First-principles data

sapphire (alumina), nearest-neighbor Hf_Al–v_O pair, most favourable atomic arrangement for each defect charge / hybrid DFT (HSE06) (remark: the spin is unsure; the supercell may bias an open shell's anisotropy; not checked against measurements) / change in formation energy at a hydrostatic volume change of -1.5% (charge -1, Fermi level at the valence band top): 239 meV / change in formation energy at a hydrostatic volume change of +1.5% (charge -1, Fermi level at the valence band top): -239 meV / change in formation energy at -2% biaxial strain in the (001) plane (charge -1, Fermi level at the valence band top): 456 meV / change in formation energy at +2% biaxial strain in the (001) plane (charge -1, Fermi level at the valence band top): -689 meV / change in formation energy at -1% strain under uniaxial stress along [100] in the most favourable orientation (charge -1, Fermi level at the valence band top): 28 meV / change in formation energy at +1% strain under uniaxial stress along [100] in the most favourable orientation (charge -1, Fermi level at the valence band top): -163 meV
cubic diamond (carbon), nearest-neighbor N_C–S_C pair, most favourable atomic arrangement for each defect charge / hybrid DFT (HSE06) / change in formation energy at a hydrostatic volume change of -1.5% (charge +1, Fermi level at the valence band top): 408 meV / change in formation energy at a hydrostatic volume change of +1.5% (charge +1, Fermi level at the valence band top): -398 meV / change in formation energy at -2% biaxial strain in the (001) plane in the most favourable orientation (charge +1, Fermi level at the valence band top): 1064 meV / change in formation energy at +2% biaxial strain in the (001) plane in the most favourable orientation (charge +1, Fermi level at the valence band top): -716 meV / change in formation energy at -1% strain under uniaxial stress along [110] in the most favourable orientation (charge +1, Fermi level at the valence band top): 178 meV / change in formation energy at +1% strain under uniaxial stress along [110] in the most favourable orientation (charge +1, Fermi level at the valence band top): -291 meV
wurtzite aluminum nitride, nearest-neighbor Li_Al–S_N pair, most favourable atomic arrangement for each defect charge / hybrid DFT (HSE06) (remark: not checked against measurements) / change in formation energy at a hydrostatic volume change of -1.5% (charge +1, Fermi level at the valence band top): 261 meV / change in formation energy at a hydrostatic volume change of +1.5% (charge +1, Fermi level at the valence band top): -263 meV / change in formation energy at -2% biaxial strain in the (001) plane (charge +1, Fermi level at the valence band top): 434 meV / change in formation energy at +2% biaxial strain in the (001) plane (charge +1, Fermi level at the valence band top): -499 meV / change in formation energy at -1% strain under uniaxial stress along [100] in the most favourable orientation (charge +1, Fermi level at the valence band top): 63 meV / change in formation energy at +1% strain under uniaxial stress along [100] in the most favourable orientation (charge +1, Fermi level at the valence band top): -91 meV
4H-SiC (space group P63mc), C on Si's site next to a vacancy of Si, in its lowest form at each charge / hybrid DFT (HSE06) (remark: the spin is unsure; not checked against measurements) / change in formation energy at a hydrostatic volume change of -1.5% (charge -1, Fermi level at the valence band top): -164 meV / change in formation energy at a hydrostatic volume change of +1.5% (charge -1, Fermi level at the valence band top): 144 meV / change in formation energy at -2% biaxial strain in the (001) plane (charge -1, Fermi level at the valence band top): -571 meV / change in formation energy at +2% biaxial strain in the (001) plane (charge -1, Fermi level at the valence band top): 191 meV / change in formation energy at -1% strain under uniaxial stress along [100] in the most favourable orientation (charge -1, Fermi level at the valence band top): -160 meV / change in formation energy at +1% strain under uniaxial stress along [100] in the most favourable orientation (charge -1, Fermi level at the valence band top): 26 meV
rutile tin dioxide (space group P42/mnm, No. 136), nearest-neighbor In_Sn–In_Sn pair, most favourable atomic arrangement for each defect charge / hybrid DFT (HSE06) (remark: the supercell may bias an open shell's anisotropy; not checked against measurements) / change in formation energy at a hydrostatic volume change of -1.5% (charge -1, Fermi level at the valence band top): 196 meV / change in formation energy at a hydrostatic volume change of +1.5% (charge -1, Fermi level at the valence band top): -192 meV / change in formation energy at -2% biaxial strain in the (001) plane (charge -1, Fermi level at the valence band top): 299 meV / change in formation energy at +2% biaxial strain in the (001) plane (charge -1, Fermi level at the valence band top): -269 meV / change in formation energy at -1% strain under uniaxial stress along [100] in the most favourable orientation (charge -1, Fermi level at the valence band top): 28 meV / change in formation energy at +1% strain under uniaxial stress along [100] in the most favourable orientation (charge -1, Fermi level at the valence band top): -31 meV
magnesium oxide (space group Fm-3m, No. 225), point defect Re_Mg, most favourable atomic arrangement for each defect charge / hybrid DFT (HSE06) (remark: the supercell may bias an open shell's anisotropy; not checked against measurements) / change in formation energy at a hydrostatic volume change of -1.5% (charge +1, Fermi level at the valence band top): 58 meV / change in formation energy at a hydrostatic volume change of +1.5% (charge +1, Fermi level at the valence band top): -53 meV / change in formation energy at -2% biaxial strain in the (001) plane in the most favourable orientation (charge +1, Fermi level at the valence band top): 159 meV / change in formation energy at +2% biaxial strain in the (001) plane in the most favourable orientation (charge +1, Fermi level at the valence band top): -86 meV / change in formation energy at -1% strain under uniaxial stress along [110] in the most favourable orientation (charge +1, Fermi level at the valence band top): 52 meV / change in formation energy at +1% strain under uniaxial stress along [110] in the most favourable orientation (charge +1, Fermi level at the valence band top): 11 meV
cubic Y2O3 (space group Ia-3), Ge on Y's site next to Zr on Y's site, in its lowest form at each charge / hybrid DFT (HSE06) (remark: not checked against measurements) / change in formation energy at a hydrostatic volume change of -1.5% (charge -2, Fermi level at the valence band top): 71 meV / change in formation energy at a hydrostatic volume change of +1.5% (charge -2, Fermi level at the valence band top): -81 meV / change in formation energy at -2% biaxial strain in the (001) plane in the most favourable orientation (charge -2, Fermi level at the valence band top): -68 meV / change in formation energy at +2% biaxial strain in the (001) plane in the most favourable orientation (charge -2, Fermi level at the valence band top): -359 meV / change in formation energy at -1% strain under uniaxial stress along [110] in the most favourable orientation (charge -2, Fermi level at the valence band top): -61 meV / change in formation energy at +1% strain under uniaxial stress along [110] in the most favourable orientation (charge -2, Fermi level at the valence band top): -73 meV
monoclinic HfO2 (space group P21/c), Nb on Hf's site, in its lowest form at each charge / hybrid DFT (HSE06) (remark: not checked against measurements) / change in formation energy at a hydrostatic volume change of -1.5% (charge +1, Fermi level at the valence band top): -82 meV / change in formation energy at a hydrostatic volume change of +1.5% (charge +1, Fermi level at the valence band top): 65 meV / change in formation energy at -2% biaxial strain in the (001) plane (charge +1, Fermi level at the valence band top): -258 meV / change in formation energy at +2% biaxial strain in the (001) plane (charge +1, Fermi level at the valence band top): 165 meV / change in formation energy at -1% strain under uniaxial stress along [100] (charge +1, Fermi level at the valence band top): -62 meV / change in formation energy at +1% strain under uniaxial stress along [100] (charge +1, Fermi level at the valence band top): 60 meV
diamond cubic Si (space group Fd-3m), Ga on Si's site next to Te on Si's site, in its lowest form at each charge / hybrid DFT (HSE06) / change in formation energy at a hydrostatic volume change of -1.5% (charge +1, Fermi level at the valence band top): 149 meV / change in formation energy at a hydrostatic volume change of +1.5% (charge +1, Fermi level at the valence band top): -146 meV / change in formation energy at -2% biaxial strain in the (001) plane in the most favourable orientation (charge +1, Fermi level at the valence band top): 338 meV / change in formation energy at +2% biaxial strain in the (001) plane in the most favourable orientation (charge +1, Fermi level at the valence band top): -83 meV / change in formation energy at -1% strain under uniaxial stress along [110] in the most favourable orientation (charge +1, Fermi level at the valence band top): 128 meV / change in formation energy at +1% strain under uniaxial stress along [110] in the most favourable orientation (charge +1, Fermi level at the valence band top): -21 meV
rhombohedral lanthanum aluminum oxide (space group No. 167), bismuth at the aluminum position, energetically preferred configuration in each charge state / hybrid DFT (HSE06) (remark: rough, as the host's stress is far from linear; not checked against measurements) / change in formation energy at a hydrostatic volume change of -1.5% (charge +2, Fermi level at the valence band top): 373 meV / change in formation energy at a hydrostatic volume change of +1.5% (charge +2, Fermi level at the valence band top): -358 meV / change in formation energy at +2% biaxial strain in the (001) plane (charge +2, Fermi level at the valence band top): -598 meV / change in formation energy at -1% strain under uniaxial stress along [100] (charge +2, Fermi level at the valence band top): 246 meV / change in formation energy at +1% strain under uniaxial stress along [100] (charge +2, Fermi level at the valence band top): -29 meV
cubic gallium arsenide, point defect Ni_Ga, most favourable atomic arrangement for each defect charge / hybrid DFT (HSE06) / change in formation energy at a hydrostatic volume change of -1.5% (charge 0): -37 meV / change in formation energy at a hydrostatic volume change of +1.5% (charge 0): 33 meV / change in formation energy at -2% biaxial strain in the (001) plane in the most favourable orientation (charge 0): -78 meV / change in formation energy at -1% strain under uniaxial stress along [110] in the most favourable orientation (charge 0): -22 meV / change in formation energy at +1% strain under uniaxial stress along [110] in the most favourable orientation (charge 0): 6 meV
β-gallium oxide, nearest-neighbor Be_Ga–Cl_O pair, most favourable atomic arrangement for each defect charge / hybrid DFT (HSE06) (remark: not checked against measurements) / change in formation energy at a hydrostatic volume change of -1.5% (charge 0): 15 meV / change in formation energy at a hydrostatic volume change of +1.5% (charge 0): -15 meV / change in formation energy at -2% biaxial strain in the (001) plane (charge 0): -154 meV / change in formation energy at +2% biaxial strain in the (001) plane (charge 0): 158 meV / change in formation energy at -1% strain under uniaxial stress along [100] (charge 0): -33 meV / change in formation energy at +1% strain under uniaxial stress along [100] (charge 0): 31 meV
monoclinic ZrO2 (space group P21/c), Ca on Zr's site next to Ta on Zr's site, in its lowest form at each charge / hybrid DFT (HSE06) (remark: the supercell may bias an open shell's anisotropy; not checked against measurements) / change in formation energy at a hydrostatic volume change of -1.5% (charge -2, Fermi level at the valence band top): 108 meV / change in formation energy at a hydrostatic volume change of +1.5% (charge -2, Fermi level at the valence band top): -83 meV / change in formation energy at -2% biaxial strain in the (001) plane (charge -2, Fermi level at the valence band top): 398 meV / change in formation energy at +2% biaxial strain in the (001) plane (charge -2, Fermi level at the valence band top): -316 meV / change in formation energy at -1% strain under uniaxial stress along [100] (charge -2, Fermi level at the valence band top): 105 meV / change in formation energy at +1% strain under uniaxial stress along [100] (charge -2, Fermi level at the valence band top): -106 meV
alpha-gallium nitride, nearest-neighbor Sc_Ga–H_i pair, most favourable atomic arrangement for each defect charge / hybrid DFT (HSE06) (remark: not checked against measurements) / change in formation energy at a hydrostatic volume change of -1.5% (charge -1, Fermi level at the valence band top): 171 meV / change in formation energy at a hydrostatic volume change of +1.5% (charge -1, Fermi level at the valence band top): -168 meV / change in formation energy at -2% biaxial strain in the (001) plane (charge -1, Fermi level at the valence band top): 248 meV / change in formation energy at +2% biaxial strain in the (001) plane (charge -1, Fermi level at the valence band top): -421 meV / change in formation energy at -1% strain under uniaxial stress along [100] in the most favourable orientation (charge -1, Fermi level at the valence band top): 2 meV / change in formation energy at +1% strain under uniaxial stress along [100] in the most favourable orientation (charge -1, Fermi level at the valence band top): -87 meV
ordered Hf0.5Zr0.5O2 (space group Pc, No. 7), nearest-neighbor La_Hf–Y_Hf pair, ordered alloy, ground-state structure in each charge state / hybrid DFT (HSE06) (remark: the pair may not be bound; not checked against measurements) / change in formation energy at a hydrostatic volume change of -1.5% (charge -2, Fermi level at the valence band top): 471 meV / change in formation energy at a hydrostatic volume change of +1.5% (charge -2, Fermi level at the valence band top): -450 meV / change in formation energy at -2% biaxial strain in the (001) plane (charge -2, Fermi level at the valence band top): 766 meV / change in formation energy at +2% biaxial strain in the (001) plane (charge -2, Fermi level at the valence band top): -705 meV / change in formation energy at -1% strain under uniaxial stress along [100] (charge -2, Fermi level at the valence band top): 65 meV / change in formation energy at +1% strain under uniaxial stress along [100] (charge -2, Fermi level at the valence band top): -64 meV
CuAu-I ordered InGaAs2 (space group P-4m2), Ir on Ga's site, an ordered alloy, in its lowest form at each charge / hybrid DFT (HSE06) (remark: the spin is unsure; not checked against measurements) / change in formation energy at a hydrostatic volume change of -1.5% (charge 0): -22 meV / change in formation energy at a hydrostatic volume change of +1.5% (charge 0): 22 meV / change in formation energy at -2% biaxial strain in the (001) plane (charge 0): 99 meV / change in formation energy at +2% biaxial strain in the (001) plane (charge 0): -87 meV / change in formation energy at -1% strain under uniaxial stress along [100] of the tetragonal cell in the most favourable orientation (charge 0): 24 meV / change in formation energy at +1% strain under uniaxial stress along [100] of the tetragonal cell in the most favourable orientation (charge 0): -22 meV